Computed values

[PBE+U] CdTiO3 (R3c): calculated band-gap energy = 2.66 eV; vs lab value: CdTiO3 (phase not stated): band gap 2.8 eV